crystal, symmetry, theory, calculated electronic band gap [eV]
hexagonal AuSi, "P6_3/mmc, No. 194", WC+SOC, 0.00